| crystal | symmetry | case | method | remark | result |
|---|---|---|---|---|---|
| BiSb3Se3Te3 | Cm | sheet, 1 monolayer | PBE+D3(BJ) | doubtful | ionization energy 4.94 eV |
| (110)-oriented Zn3SO2 surface | Cmc21 | film thickness 5.2 Å | PW91 | - | electron affinity 4.36 eV |
| WMoTe4 | Pmn21 | - | PET-OMAD-S (machine-learned potential) | doubtful: it includes the strain energy of another functional's geometry | energy of formation -0.15 eV/atom |
| Fe3CoNi4B4 | Amm2 | - | r²SCAN | - | volume 8.8 Å³/atom |